Simulation summary

Pb2ZrTiO6 in I4/m / PBE+U / volume: 13 A^3/atom
InGa5P6 in Cm, #8 / DFT (PBEsol) / volume: 21 A^3/atom
Ni8Ge5Si3 in Pm, #6, +3% shear strain between [100] and [010] / DFT (PBE) / mean nearest-neighbour distance: 2.327 angstrom / d_min(Ge–first shell): 2.345 angstrom / longest Ge bond length in the first coordination shell: 2.854 angstrom
ZrTa2C3 in P-3m1, #164, +1.2% biaxial strain in the (0001) plane / PET-OMat-S (machine-learned potential) / E_strain: 5.554 meV atom⁻¹ / direction-averaged in-plane stress σ_ip (positive for tension): 6.218 GPa
RbLaRu2O6 in P4/mmm, #123 / optB86b-vdW / density of states within about 0.2 eV of the Fermi energy: 0.736 states/eV per atom / spin polarisation in the vicinity of the Fermi level: 8.93 % / highest spin magnetic moment among all atomic sites: 0.205 μB
GaAlNP in P3m1, -0.8% biaxial strain in the (0001) plane / DFT (PBE) / unit-cell edge length a: 3.491 angstrom / length of lattice vector c: 11.74 angstrom / volumetric mass density: 3.796 g/cc / mean nearest-neighbour distance: 2.057 angstrom / d_min(N–first shell): 1.909 angstrom / longest N bond length in the first coordination shell: 2.094 angstrom
Rb6PAs in P-6m2, #187 / PET-OMat-S (machine-learned potential) / Hill-averaged shear modulus G_H: 3.93 GPa / isotropic Young's modulus in the Voigt–Reuss–Hill (VRH) scheme: 10.51 GPa / c11: 15.97 GPa / c12: 11.40 GPa / c13: 4.45 GPa / c33: 24.48 GPa
Sb4Se5S, 2D slab, -0.8% uniaxial strain in its plane, at right angles to a shortest lattice vector / PBE0@PBE / EA: 4.2 eV